Computed values

formula; space group; case; theory; remark; result
Ca1 Ge1 O4; P2_1/c, No. 14; -; r2SCAN+rVV10; -; "ρ_calc 4.44 g/cm3; energy relative to competing phases 93 meV/atom; E_coh per atom 5.03 eV atom⁻¹"
Ge1 Mg2 Sr1; Pnma, No. 62; -; DFT (r2SCAN); -; "ρ_calc 3.33 g/cm3; energy relative to competing phases 211 meV/atom; E_coh per atom 2.54 eV atom⁻¹; electronic DOS g(E_F) 0.60 per eV per atom"
Co1 Fe1 Ga1 O7 Sc2; P6_3mc, No. 186; -; r2SCAN+U; -; incompressibility 187 GPa
Fe1 Mg2 O3; P2_1/m, No. 11; -; r2SCAN+U; -; incompressibility 171 GPa
La1 O5 Ru1 Si1; C2/c, No. 15; -; r2SCAN+rVV10; -; "ρ_calc 5.96 g/cm3; energy relative to competing phases 98 meV/atom; E_coh per atom 6.43 eV atom⁻¹"
Ca2 Ga1 N3 Sn1; P-1, No. 2; -; DFT (r2SCAN); -; "ρ_calc 4.84 g/cm3; energy relative to competing phases 59 meV/atom; E_coh per atom 4.23 eV atom⁻¹"
CoGa2; P4/mmm; -; DFT (r2SCAN); the magnetic order is undecided; "largest atom-resolved magnetic moment 0.37 μB; magnetisation μ_0M 0.00 T; abs(P(E_F)) 0.00 %; lowest energy among non-FM spin configurations, referenced to FM -0.5 meV per magnetic atom"
As4 Ba1 Pd1 Ti2; Pbcm, No. 57; -; DFT (r2SCAN); -; "energy relative to competing phases 66 meV/atom; electronic DOS g(E_F) 0.40 per eV per atom"
C7 Cr8 Ir1; P-6m2, No. 187; -; DFT-PBEsol; -; "modulus of elasticity in shear 252 GPa; elastic modulus 613 GPa"
S6 Sb2 Si1; P-1, No. 2; -; r2SCAN+rVV10; -; atomic volume 25.6 Å^3/atom
YbNbSiO5; P-1; -; DFT (r2SCAN); -; atomic volume 12.3 Å^3/atom
NiCoSnO5; P-1; -; r2SCAN+U+rVV10; -; "ρ_calc 6.56 g/cm3; energy relative to competing phases 72 meV/atom"
Sb1 Si1 Te2; P-3m1, No. 164; non-spin-polarized; r2SCAN+rVV10; -; formation energy from the elements 0.04 eV atom⁻¹
Ge1 S4 Si1; I-4, No. 82; -; DFT (r2SCAN); -; calculated band gap E_g 2.79 eV
B1 Be1 F6 Rb1; Pm, No. 6; -; DFT (r2SCAN); -; calculated band gap E_g 7.89 eV
Ag1 Sb2 Ta1 Te6; P6_3/mcm, No. 193; -; r2SCAN+rVV10; -; atomic volume 29.6 Å^3/atom